Calculated properties

When gaseous BMe2(acac) (name: (acetylacetonato)dimethylborane) is calculated with ωB97M-V//ωB97X-D3(BJ) (remark: not checked against measurements), the vertical ionization energy is 8.70 eV, the adiabatic ionization energy is 8.02 eV, the vertical electron affinity (VEA) is 0.16 eV, the adiabatic EA is 0.55 eV and the vertical detachment energy of the anion is 0.80 eV.

When gaseous Cu(nacnac)(CNMe) (name: (N,N'-dimethyl-2,4-pentanediiminato)(methyl isocyanide)copper) is calculated with PBE0-D3(BJ)//ωB97X-D3(BJ) (remark: not checked against measurements), the vertical ionization energy is 6.10 eV and the adiabatic ionization energy is 6.02 eV.

We ran ωB97M-V//ωB97X-D3(BJ) on gaseous TeMe(NiPr2) (name: (diisopropylamido)(methyl)tellurium) (remark: not checked against measurements) and found that its vertical ionization energy is 7.57 eV, its AEA (anion consists of loosely bound fragments) is 0.39 eV and its vertical electron detachment energy of the weakly bound anionic fragment complex is 1.97 eV.

When gaseous PdCl2(cod) (name: dichloro(1,5-cyclooctadiene)palladium) is calculated with PBE0-D3(BJ)//ωB97X-D3(BJ) (remark: not checked against measurements), the vertical ionization energy is 8.79 eV, the adiabatic ionization energy is 8.38 eV, the vertical electron affinity (VEA) is 1.21 eV, the adiabatic electron affinity (AEA) for forming the rearranged anion is 1.86 eV and the anion vertical detachment energy (after anion rearrangement) is 3.19 eV.

We ran CCSD(T)//ωB97X-D3(BJ) on gaseous YCl3(SMe2) (name: trichloro(dimethyl sulfide)yttrium) (remark: not checked against measurements) and found that its vertical ionization energy is 10.80 eV, its adiabatic ionization energy is 9.47 eV, its AEA (anion consists of loosely bound fragments) is 1.35 eV and its vertical electron detachment energy of the weakly bound anionic fragment complex is 4.97 eV.

We ran CCSD(T)//ωB97X-D3(BJ) on gaseous B(CH2Ph)Cl2 (name: (benzyl)dichloroborane) and found that its vertical ionization energy is 9.07 eV and its adiabatic ionization energy is 8.79 eV.

We ran CCSD(T)//ωB97X-D3(BJ) on gaseous TaF5(NH3) (name: amminepentafluorotantalum) (remark: not checked against measurements) and found that its vertical ionization energy is 13.75 eV, its adiabatic ionization energy (cation is a weakly bound complex of fragments) is 10.73 eV, its adiabatic EA is 0.38 eV and its vertical detachment energy of the anion is 1.18 eV.

We ran CCSD(T)//ωB97X-D3(BJ) on gaseous TiF4(C2H4) (name: (ethylene)tetrafluorotitanium) (remark: not checked against measurements) and found that its vertical ionization energy is 11.41 eV, its adiabatic ionization energy (cation is a weakly bound complex of fragments) is 10.26 eV, its vertical electron affinity (VEA) is 0.59 eV and its AEA (anion consists of loosely bound fragments) is 1.66 eV.

When gaseous Mg(NH2)(NHtBu) (name: amido(tert-butylamido)magnesium) is calculated with PBE0-D3(BJ)//ωB97X-D3(BJ) (remark: not checked against measurements), the vertical ionization energy is 7.54 eV, the adiabatic ionization energy is 7.32 eV, the adiabatic EA is 0.34 eV and the vertical detachment energy of the anion is 0.93 eV.

When gaseous CrCp(CO)(NO) (name: carbonyl(cyclopentadienyl)(nitrosyl)chromium) is calculated with B2GP-PLYP-D3(BJ)//ωB97X-D3(BJ) (remark: not checked against measurements), the vertical ionization energy is 7.13 eV, the vertical electron affinity (VEA) is 0.44 eV, the adiabatic EA is 0.79 eV and the vertical detachment energy of the anion is 0.94 eV.

When gaseous ScCl2(OSiMe3) (name: dichloro(trimethylsiloxo)scandium) is calculated with CCSD(T)//ωB97X-D3(BJ) (remark: not checked against measurements), the vertical ionization energy is 10.58 eV, the adiabatic ionization energy is 9.43 eV, the vertical electron affinity (VEA) is 1.03 eV, the adiabatic EA is 1.31 eV and the vertical detachment energy of the anion is 1.64 eV.

When gaseous WCl5(thf) (name: pentachloro(tetrahydrofuran)tungsten) is calculated with ωB97M-V//ωB97X-D3(BJ) (remark: not checked against measurements; far from the other functionals), the vertical ionization energy is 8.30 eV, the adiabatic ionization energy is 8.12 eV, the adiabatic EA is 3.29 eV and the vertical detachment energy of the anion is 3.49 eV.

When gaseous PtI3 (name: platinum triiodide) is calculated with B2GP-PLYP-D3(BJ)//ωB97X-D3(BJ) (remark: not checked against measurements; this method's vertical and adiabatic electronic energies are in an impossible order, so at least one is poor), the vertical ionization energy is 8.52 eV.

When gaseous SbCl3(NMe3) (name: trichloro(trimethylamine)antimony) is calculated with CCSD(T)//ωB97X-D3(BJ) (remark: not checked against measurements), the vertical ionization energy is 9.12 eV, the adiabatic ionization energy (cation is a weakly bound complex of fragments) is 7.91 eV, the adiabatic EA is 1.45 eV and the vertical detachment energy of the anion is 3.37 eV.

When gaseous Ti(MeCp)H3 (name: trihydrido(methylcyclopentadienyl)titanium) is calculated with PBE0-D3(BJ)//ωB97X-D3(BJ) (remark: not checked against measurements), the vertical ionization energy is 9.26 eV, the adiabatic ionization potential with rearrangement of the cation is 7.53 eV, the vertical electron affinity (VEA) is 0.66 eV, the adiabatic EA is 1.10 eV and the vertical detachment energy of the anion is 1.38 eV.

When gaseous Pt(CO)3(py) (name: tricarbonyl(pyridine)platinum) is calculated with PBE0-D3(BJ)//ωB97X-D3(BJ) (remark: not checked against measurements), the vertical ionization energy is 8.07 eV, the adiabatic ionization energy is 7.04 eV, the AEA (anion consists of loosely bound fragments) is 1.42 eV and the vertical electron detachment energy of the weakly bound anionic fragment complex is 1.83 eV.

When gaseous MnCp(CO)2(NH3) (name: amminedicarbonyl(cyclopentadienyl)manganese) is calculated with B2GP-PLYP-D3(BJ)//ωB97X-D3(BJ) (remark: not checked against measurements), the vertical ionization energy is 7.15 eV.

We ran PBE0-D3(BJ)//ωB97X-D3(BJ) on gaseous Pt(CO)2(PMe3) (name: dicarbonyl(trimethylphosphine)platinum) (remark: not checked against measurements) and found that its vertical ionization energy is 7.71 eV, its adiabatic ionization energy is 6.92 eV, its vertical electron affinity (VEA) is 0.44 eV, its adiabatic EA is 0.64 eV and its vertical detachment energy of the anion is 0.75 eV.

We ran PBE0-D3(BJ)//ωB97X-D3(BJ) on gaseous NbF5(NHMe2) (name: (dimethylamine)pentafluoroniobium) (remark: not checked against measurements) and found that its vertical ionization energy is 11.38 eV, its adiabatic ionization energy (cation is a weakly bound complex of fragments) is 8.86 eV, its adiabatic EA is 1.29 eV and its vertical detachment energy of the anion is 1.94 eV.

When gaseous AsH(OiPr)2 (name: diisopropoxyarsine) is calculated with PBE0-D3(BJ)//ωB97X-D3(BJ) (remark: not checked against measurements), the vertical ionization energy is 9.29 eV, the adiabatic ionization energy is 8.40 eV, the adiabatic EA is 0.16 eV and the vertical detachment energy of the anion is 2.14 eV.

We ran PBE0-D3(BJ)//ωB97X-D3(BJ) on gaseous PtHMe(cod) (name: (1,5-cyclooctadiene)hydrido(methyl)platinum) (remark: not checked against measurements) and found that its vertical ionization energy is 7.85 eV and its adiabatic ionization energy is 7.67 eV.

When gaseous La(allyl)3 (name: tris(allyl)lanthanum) is calculated with PBE0-D3(BJ)//ωB97X-D3(BJ) (remark: not checked against measurements), the vertical ionization energy is 6.98 eV, the adiabatic ionization energy is 6.73 eV, the adiabatic EA is 0.40 eV and the vertical detachment energy of the anion is 0.50 eV.

When gaseous S(OH)(OtBu) (name: (tert-butoxo)(hydroxo)sulfur) is calculated with ωB97M-V//ωB97X-D3(BJ) (remark: not checked against measurements), the vertical ionization energy is 8.61 eV, the adiabatic ionization energy is 7.95 eV, the adiabatic electron affinity (AEA) for forming the rearranged anion is 1.22 eV and the anion vertical detachment energy (after anion rearrangement) is 2.23 eV.

When gaseous Te(NH2)(NEt2) (name: amido(diethylamido)tellurium) is calculated with r²SCAN-D4//ωB97X-D3(BJ) (remark: not checked against measurements), the vertical ionization energy is 7.63 eV, the adiabatic EA is 0.60 eV and the vertical detachment energy of the anion is 1.63 eV.

When gaseous MoCl4(OH) (name: tetrachloro(hydroxo)molybdenum) is calculated with CCSD(T)//ωB97X-D3(BJ) (remark: not checked against measurements; a large triples correction), the vertical ionization energy is 9.13 eV.

We ran CCSD(T)//ωB97X-D3(BJ) on gaseous SnMe2(tBu) (name: (tert-butyl)dimethyltin) (remark: not checked against measurements) and found that its vertical ionization energy is 7.00 eV, its adiabatic ionization energy is 6.22 eV, its vertical electron affinity (VEA) is 1.11 eV, its adiabatic EA is 1.74 eV and its vertical detachment energy of the anion is 2.10 eV.

When gaseous ScCl2(NEt2) (name: dichloro(diethylamido)scandium) is calculated with r²SCAN-D4//ωB97X-D3(BJ) (remark: not checked against measurements), the vertical ionization energy is 8.09 eV, the adiabatic ionization energy is 7.61 eV, the vertical electron affinity (VEA) is 0.40 eV, the adiabatic EA is 1.12 eV and the vertical detachment energy of the anion is 1.34 eV.

We ran r²SCAN-D4//ωB97X-D3(BJ) on gaseous Co(acac)(C4H6) (name: (acetylacetonato)(butadiene)cobalt) (remark: not checked against measurements) and found that its vertical ionization energy is 7.19 eV.

When gaseous Sb(NEtMe)2(OH) (name: bis(ethylmethylamido)(hydroxo)antimony) is calculated with r²SCAN-D4//ωB97X-D3(BJ) (remark: not checked against measurements), the vertical ionization energy is 7.32 eV and the adiabatic ionization energy is 6.83 eV.